DFT results

compound  space group  method  mean atomic volume [Å3/atom]
Sn3WO8  Immm  r2SCAN  12.1
HfNiGe  F$\bar{4}$3m  MACE-MPA-0 (machine-learned potential)  16.7